DFT results

Crystal, Space group, System, Method, WF [eV]
Rh₇Lu₄Ge₆(211) surface, "Im3̄m, no. 229", -, r²SCAN, 3.99
HfGe(101) surface, "Cmcm, no. 63", -, r2SCAN+rVV10, 4.24
NaNi2Ge2, I4/mmm, "(105) surface, no spin", r²SCAN, 3.62
GeSi7, P63mc, (10-10) surface, r²SCAN, 4.84
NiSr₂BON(110) surface, "P4/nmm, no. 129", spin-paired calculation, r2SCAN+rVV10, 2.17
PtSi₂(311) surface, "Cmce, no. 64", -, r²SCAN, 4.82
Ta₃C(101̄0) surface, "P6₃/mmc, no. 194", -, r²SCAN, 4.54
Ti2Al5Ge, Cmmm, (101) surface, PBEsol, 4.25
W₂Zr(331) surface, "Fd3̄m, no. 227", -, r²SCAN, 3.73
SrCu2Si2, I4/mmm, (103) surface, PBEsol, 3.59
Ga₄PdRbGe₂(001) surface, "P4/mmm, no. 123", -, r2SCAN+rVV10, 2.20
Nb2ZnN, Cmcm, (011) surface, r²SCAN, 3.93